According to PBEsol+SOC, cubic ScAlBr6 [#225] has a m_e* of 0.49 m_e.

At the DFT-r2SCAN level, rhombohedral LiCa2AgCl6 [#146] (+2% biaxial (0001) strain at constant perpendicular cell length) shows a m_e* of 0.53 m_e.

According to rev-vdW-DF2, rhombohedral gallium(II) sulfide [#166] (uniaxial strain ε = -1.2% along [11-20]) has a m_e* of 0.19 m_e.

At the r2SCAN+D3(BJ) level, triclinic C6H2B2Cl2Se4 [#2] (under 2 GPa) shows a m_e* of 1.07 m_e.

According to DFT-PBEsol, trigonal Ca3Sc3Ge2TaO14 [#150] (using the Ca3Sc3Si2TaO14 cell parameters) has a m_e* of 0.57 m_e.

According to DFT-PBEsol, MgBi2O4 [C2/m] (at 3 GPa) has a m_e* of 0.73 m_e.

According to GAM, tetragonal Ba4Zr3O10 [#139] (under 4 GPa) has a m_e* of 0.56 m_e.

According to rSCAN, tetragonal Rb2SBr4 [#139] ([100], [001] shear strain component = +3%) has a m_e* of 0.75 m_e.

According to DFT-PBEsol, Na4CuCl5 [R3m] has a m_e* of 0.47 m_e.

At the mTASK level, tetragonal BePb3S4 [#121] shows a m_e* of 1.05 m_e.

According to DFT-r2SCAN, tetragonal ordered AlP0.2As0.4Sb0.4 [#119] has a m_e* of 0.23 m_e.

According to r2SCAN+rVV10, monoclinic Cs2CoSeSF [#8] (+2% uniaxial deformation along [11-20], cell otherwise fixed) (remark: doubtful) has a m_e* of 0.91 m_e.

At the DFT-r2SCAN level, orthorhombic H4Hg2N2BrCl [#25] (-1.2% (001) biaxial strain) shows a m_e* of 0.50 m_e.

According to r2SCAN+SOC, tetragonal tantalum dioxide [#88] ([110], [001] shear strain component = +3%) has a m_e* of 1.75 m_e.

According to r2SCAN+rVV10, orthorhombic SnSbSe [#52] (using the SnAsSe cell parameters) has a m_e* of 0.25 m_e.

At the DFT-PBEsol level, tetragonal V4Co5Sb5 [#82] (+2% (100) biaxial strain) (remark: doubtful) shows a m_e* of 1.05 m_e.

At the DFT-PBEsol level, orthorhombic CdAlNO [#26] (using the ZnAlNO cell parameters) shows a m_e* of 0.25 m_e.

At the DFT-HSE06 level, monoclinic BaAs3 [#14] (using the BaP3 cell parameters) shows a m_e* of 0.54 m_e.

According to DFT-PBEsol, trigonal SrMnWO6 [#149] (remark: doubtful) has a m_e* of 6.78 m_e.

According to r2SCAN+D3(BJ), trigonal calcium astatide [#164] (+3% (0001) biaxial strain) has a m_e* of 0.22 m_e.

According to r2SCAN+D3(BJ), monoclinic C2H4N2S2 [#14] (under 2 GPa) (remark: doubtful) has a m_e* of 1.50 m_e.

According to DFT-PBEsol, monoclinic Ag2ZnSiSSe3 [#8] (+1.2% (001) biaxial strain) has a m_e* of 0.11 m_e.

At the DFT-r2SCAN level, rhombohedral Pb4ZnS4Se [#160] shows a m_e* of 0.29 m_e.

According to DFT-r2SCAN, CrGaF6 [P3] has a m_e* of 4.30 m_e.